First-principles data

Calculations on a sheet of HfTiS4 (C2/c) (1 layer) with PET-OMat-S+D3(BJ) (machine-learned potential) yield a cleavage energy of 0.44 J/m². With LDA, we obtain for In$_2$Te$_2$S (Cm, #8) a density of states within about 0.4 eV of the Fermi level of 0.119 states/eV per atom and an energy of mixing from In2Te3 and In2S3 in the Imm2 structure of 24.48 meV/atom. Calculations on the TiFeSb$_4$(100) surface (I422, #97) (thickness t = 13.3 Å) with WC yield a work function of 4.59 eV. Calculations on an atomically thin sheet of tin disulfide (SnS$_2$) with HSE yield an electron affinity of 4.80 eV. Calculations on CoCuAs$_4$ (P$\bar{1}$, #2) with PET-OMat-S (machine-learned potential) yield a volume of 17.7 Å³ per atom. With GGA-PBE, we obtain for the (010) surface of Li2ScBiS4 (C2/m) (7.6 Å film) an ionization potential of 5.64 eV. Calculations on a (100)-oriented surface of scandium phosphate (ScPO$_4$) (I$\bar{4}$, #82) (thickness t = 14.3 Å) with PBE0 yield a calculated smallest direct gap of 5.130 eV. With GGA-PBE, we obtain for the neutral C$_{i}$ defect in IrRh$_2$Al$_3$ (Cmmm, #65) (pure-element reservoirs, 24-atom supercell) (remark: doubtful: it includes the strain energy of another functional's geometry) a formation energy of 5.07 eV. With GGA-PBEsol, we obtain for the neutral Va$_{In}$ defect in wolframite indium tantalate (calculated in a cell of 24 atoms) a net spin moment of the cell of 3 μB and a largest spin moment on one atom of 0.560 μB. When HgTe (F-43m) is measured, the electron affinity is 5.5 eV. With GGA-PBEsol, we obtain for the cinnabar-type mercury telluride(10$\bar{1}$0) surface (thickness t = 5.2 Å) an electron affinity of 4.14 eV. Calculations on the L10 iron platinum(110) surface (P4/mmm, #123) (thickness t = 9.5 Å) with GGA-PBEsol yield a net magnetic moment of 1.70 μB per atom. With GGA-PBE, we obtain for In2AlP3 (P3m1) a calculated widest gap near the Fermi level of 1.040 eV and a calculated gap between filled and empty levels of 1.040 eV.